Computed values

[r2SCAN] (100) Co2CaP2 surface (No. 129), 7.7 Å thick film: computed electronic band gap = 0.00 eV